DFT results

The (100) facet of tetragonal Ag4Zn5 (#139) (8.2 Å thick film) was studied in r2SCAN, where its E_vac − EF equals 4.16 eV.